First-principles data

InGa5PAs5 in Cm, No. 8 was studied in HSE06@PBE, where its calculated bandgap energy equals 0.80 eV.